First-principles data

hydroxylated (-111) surface of monoclinic ZrO₂, with 4.5 bridging OH groups per nm², reaction C3H9OSi* + H2O → C3H10OSi + OH* at a full inhibitor layer of (dimethylamino)trimethylsilane (bound by SiMe3(NMe2) + H* → SiC3H9* + C2H7N; 3.0 per nm²), surface cell area 1.33 nm² by r2SCAN+rVV10 => O-Zr distance of the bond formed in the reaction, in the product geometry 2.04 Å